V<sub>2</sub>MoSi (Ama2) by DFT (PBEsol) (remark: without LO-TO splitting) => highest-frequency Γ mode without LO–TO splitting 366 cm^-1
Ti<sub>4</sub>SbN<sub>2</sub>S(11-20) slab (P-6m2), thickness t = 6.4 Å by r2SCAN meta-GGA => electron work function 3.83 eV
Rh<sub>3</sub>Al<sub>4</sub> (R-3m) by r2SCAN meta-GGA => lattice constant a 4.187 angstrom, unit cell dimension c 20.21 angstrom
Mg<sub>3</sub>Se<sub>2</sub>S (Cm) by SevenNet-0 (machine-learned potential) => bulk modulus K 48 GPa
CrPt<sub>12</sub>Sn<sub>3</sub> (P4/mmm), Ir substituting for Pt (site 2 of 5), 1 out of 24 by DFT (PBEsol) => density of states within about 0.4 eV of the Fermi energy 0.686 states/eV per atom, spin polarization near the Fermi level 38.80 %, M<sub>tot</sub> per cell 5.458 μB, maximum local spin moment 2.766 μB
LaMn<sub>2</sub>Al<sub>2</sub>C (P4/mmm), neutral C antisite on the Al site, supercell size: 24 atoms by HISS => density of states within about 0.4 eV of the Fermi energy 0.245 states/eV per atom, spin polarization near the Fermi level 12.46 %, M<sub>tot</sub> per cell 21.52 μB, maximum local spin moment 3.138 μB
RuBiSb(0 1 0) slab (P2<sub>1</sub>/c), thickness t = 6.8 Å by r2SCAN meta-GGA => electron affinity χ 4.54 eV
SrMg<sub>4</sub>Ge<sub>3</sub> (P4/mmm), neutral Ge vacancy (5-fold site), supercell size: 32 atoms by HSE06 hybrid DFT (remark: doubtful: the average over energy may be far from the value at the Fermi level itself, and can even change the other way) => density of states within about 0.4 eV of the Fermi energy 0.122 states/eV per atom
Sc<sub>3</sub>Se<sub>2</sub>S(0 0 1) slab (Immm), thickness t = 5.7 Å by MACE-MPA-0 (machine-learned potential) => surface energy γ 0.61 J/m²
Ta<sub>2</sub>SnO<sub>6</sub>(1 1 0) slab (C2/m), thickness t = 7.1 Å by r²SCAN+rVV10 => valence band maximum below the vacuum level 5.99 eV
InGa<sub>4</sub>As<sub>5</sub> (I-4m2), neutral As vacancy (site 2 of 3), 30-atom host supercell, chemical potentials taken from the elemental phases by AM05 (remark: doubtful: it includes the strain energy of another functional's geometry) => E<sub>form</sub> 3.10 eV
TaAsTe(0 0 1) slab (Immm), thickness t = 6.4 Å by DFT (PBEsol) (remark: doubtful) => density of states within about 0.2 eV of the Fermi energy 0.633 states/eV per atom
MgTi<sub>2</sub>Co<sub>3</sub> (P4/mmm) by PBEsol+DMFT => max. long-lived d moment (PM state) 0.364 μB, instantaneous d-shell moment (maximum over sites) 1.614 μB, effective mass enhancement 1.552
TaSiTe (P4/nmm), Se substituting for Te, 1 out of 8 by HSE06 hybrid DFT (remark: doubtful: it includes the strain energy of another functional's geometry) => substitution energy E<sub>sub</sub> -0.55 eV
Sn<sub>7</sub>Ge<sub>5</sub>Si<sub>4</sub> (P1) by CAM-B3LYP => theoretical largest E<sub>g</sub> near the Fermi energy 0.862 eV, theoretical energy gap between occupied and unoccupied states 0.862 eV
Ba<sub>2</sub>TaO<sub>4</sub>(0 0 1) slab (I4/mmm), thickness t = 6.6 Å by r2SCAN meta-GGA => surface energy γ 0.39 J/m²
K<sub>3</sub>ZrTa<sub>2</sub>O<sub>9</sub> (P-3m1), neutral O self-interstitial, 45-atom host supercell, chemical potentials taken from the elemental phases by SOGGA11 (remark: doubtful: it includes the strain energy of another functional's geometry) => E<sub>form</sub> 2.25 eV
Mg<sub>2</sub>STe (P3m1) by DFT (PBEsol) => c<sub>44</sub> 11.99 GPa, Hill-averaged Poisson ratio 0.358, polycrystalline longitudinal sound velocity 4.443 km/s, polycrystalline transverse sound velocity 2.092 km/s, θ<sub>D</sub> from the mean sound velocity 232.2 K
Mg<sub>2</sub>CdZnO<sub>4</sub> (Pm), Ag substituting for Cd (site 1 of 2), 1 out of 4 by r²SCAN+rVV10 => M<sub>tot</sub> per cell 1 μB, maximum local spin moment 0.330 μB
LiF<sub>2</sub>H(10-10) slab (R-3m), thickness t = 5.2 Å by TM => valence band maximum below the vacuum level 8.39 eV
RbBeI3 (C2/m), Br substituting for I (3-fold site), 1 in 18 by HISS => theoretical largest E<sub>g</sub> near the Fermi energy 5.307 eV, theoretical energy gap between occupied and unoccupied states 5.307 eV
SrMgPd<sub>2</sub>(11-20) slab (R-3m), thickness t = 4.5 Å by vdW-DF-C09 => surface energy γ 1.19 J/m²
Y<sub>5</sub>CuGa<sub>4</sub>(1 0 1) slab (P4/mmm), thickness t = 6.8 Å by DFT (PBEsol) => electron work function 3.60 eV
Co<sub>3</sub>Ag<sub>2</sub>Cu<sub>2</sub>(1 0 0) slab (I4mm), thickness t = 6.6 Å by DFT (PBEsol) => surface energy γ 1.81 J/m²
Mn<sub>6</sub>Co<sub>5</sub>Ga (Cmmm) by r2SCAN meta-GGA => magnetization M 2.26 Bohr magnetons per atom
Ag<sub>2</sub>Sb<sub>2</sub>Se<sub>5</sub>S (Cm) by DFT (PBEsol) => atomic volume 26.3 Å3/atom
HBiSe<sub>2</sub>O<sub>6</sub> (Cc), sheet, 2 layers thick by SCAN (remark: doubtful) => electron affinity χ 2.40 eV
In<sub>8</sub>Al, (100) film, approximately 10 Å thick, with Cd on the outermost In sites by HSE06 hybrid DFT => theoretical energy band gap 0.00 eV
thortveitite-type In<sub>2</sub>Ge<sub>2</sub>O<sub>7</sub>, Nb substituting for In, 1 out of 6 by DFT-LDA (remark: doubtful) => M<sub>tot</sub> per cell 0.444 μB, maximum local spin moment 0.321 μB
Mg<sub>3</sub>SeTe<sub>2</sub>(0 1 0) slab (Cc), thickness t = 6.7 Å by DFT (PBEsol) => theoretical direct gap E<sub>g</sub>,dir 2.270 eV
MgBeSe2 (Cm), As substituting for Se (next to 1 Be), 1 in 24 by r2SCAN meta-GGA => M<sub>tot</sub> per cell 1 μB, maximum local spin moment 0.296 μB
Zr<sub>4</sub>InGeN<sub>2</sub>(11-20) slab (P-6m2), thickness t = 4.9 Å by r2SCAN meta-GGA => mean nearest-neighbour distance 2.321 angstrom, distance between the top and bottom atomic planes of the slab 3.260 angstrom, shortest interatomic contact 2.083 angstrom